Ni2Si (No. 62), phosphorus trapped by the nickel vacancy, energetically most favorable Ni site
functional: r2SCAN meta-GGA
remark: not checked against measurements; the lowest interstitial has a host atom off its site, which may take a high barrier to reach; in the undisturbed crystal it would dissolve less, bind to vacancies more strongly and perhaps move faster; includes the vacancy's move to another kind of site
base-10 logarithm of the number of vacancies per host atom needed to bind half of the phosphorus atoms at 100 °C: -33.6
base-10 logarithm of the number of vacancies per host atom needed to bind half of the phosphorus atoms at 400 °C: -18.9
base-10 logarithm of the number of vacancies per host atom needed to bind half of the phosphorus atoms at 800 °C: -12.1

Co (No. 194), vacancy-trapped phosphorus, FM
functional: PBEsol on rescaled RPBE geometries
remark: not checked against measurements
base-10 logarithm of the number of vacancies per host atom needed to bind half of the phosphorus atoms at 100 °C: -70.5
base-10 logarithm of the number of vacancies per host atom needed to bind half of the phosphorus atoms at 400 °C: -39.2
base-10 logarithm of the number of vacancies per host atom needed to bind half of the phosphorus atoms at 800 °C: -24.7